Calculated properties

Crystal & Symmetry & Case & Theory & Remark & Result \\
\hline
rhombohedral zinc indium gallium oxide ZnInGaO$_4$ & R3m & Pb$_{Zn}$, ordered model, charge +2, no free-carrier scattering, 1e20 defects/cm³, averaged over directions & HSE06 (partly with r2SCAN force constants) + T-matrix and Boltzmann transport & the same calculation in r2SCAN missed its lab check on dopants that give free carriers; the defect's scattering is probably a little low; the real, disordered material conducts heat much less well & lattice thermal conductivity at 200 K 26.0 W/(m K); lattice thermal conductivity at 400 K 12.8 W/(m K); lattice thermal conductivity at 600 K 8.65 W/(m K) \\
an O vacancy with added NH near the interface of amorphous HfO2 on amorphous Al2O3 & - & 0.1 Å into the amorphous Al2O3 from interface 1 & hybrid DFT (HSE06) & one site in one model & net spin moment (charge state -1) 1 μB; largest Hirshfeld spin of one atom, on Al (charge state -1) 0.23 μB \\
amorphous gallium zinc oxide with an atomic Ga:Zn ratio of 2:1 & - & O atom (bonded to 2 Ga and 1 Zn; 3.19 Å from the defect) at an O vacancy holding one H (charge +1; as H on metal; the missing O was bonded to 2 Ga and 1 Zn; nearest metals Ga at 1.9 Å, Zn at 2.0 Å, Ga at 2.5 Å, Ga at 2.5 Å and Zn at 3.5 Å) & HSE06 on r2SCAN geometries & such values missed their lab check; a learned potential made the glass; includes a lasting rearrangement of the glass & quadrupole coupling C_Q of ¹⁷O 4.41 MHz \\
amorphous gallium zinc oxide with an atomic Ga:Zn ratio of 5:1 & - & O atom (bonded to 3 Ga; 3.89 Å from the defect) at interstitial H (charge +1; as a hydroxyl; nearest metals Ga at 2.3 Å, Ga at 2.4 Å, Ga at 2.7 Å, Ga at 2.9 Å and Ga at 3.1 Å) & DFT (r2SCAN) & such values missed their lab check; a learned potential made the glass & quadrupole coupling C_Q of ¹⁷O 6.14 MHz; field-gradient asymmetry η 0.36 \\
the 180° domain wall on (010) in polar orthorhombic (Pca21) HfO2 & - & with the tetragonal pattern kept and the polar layers in register, strained across the polar axis by +3% along a and 0% along b & DFT (PBEsol) & not checked against measurements; the functionals may have ended in unlike forms of the wall & wall energy 298.7 mJ/m² \\
amorphous gallium zinc oxide with an atomic Ga:Zn ratio of 1:5 & - & O atom (bonded to 4 Zn at 1.98 to 2.27 Å), defect-free, quenched sample 5 & LAK on r2SCAN geometries & such values missed their lab check; a learned potential made the glass & quadrupole coupling C_Q of ¹⁷O 3.55 MHz \\
reaction Si2Cl6* → SiCl2SiCl3* + Cl* on Si-terminated tetragonal MoSi2(112) precovered with 3.0 (Cp) per nm² & - & 1.65 nm² cell & rev-vdW-DF2 & this method missed its lab check on clean surfaces' barriers; the layer rearranges into a higher form than its reference, and a lower one may exist; the search may have missed a lower arrangement of the layer & activation barrier from the adsorbed reactant 1.00 eV; energy of the transition state relative to the gas-phase reactant 0.39 eV \\
AlCl on Al-terminated NiAl(100) & - & - & RPBE//rev-vdW-DF2 & the same calculation in rev-vdW-DF2 missed its lab check on binding energies & harmonic free energy of adsorption at 10 Pa (200 °C) -1.29 eV; harmonic free energy of adsorption at 10 Pa (300 °C) -1.06 eV; harmonic free energy of adsorption at 10 Pa (400 °C) -0.83 eV \\